{"formula": "niobium nitride (NbN)", "sg": "P-6m2", "case": "Sn solute, rich limits from the elemental reference phases or the onset of spontaneous vacancy formation, neglecting secondary compound phases", "xc": "r2SCAN", "remark": "this method missed its lab check; this route is in doubt", "equilibrium activation energy Q for diffusion via N vacancies in the Nb-rich limit, measured from its lowest-energy site [eV]": 9.06, "Q (V_N mechanism, equilibrium, N-rich, from the most stable site) [eV]": 17.03}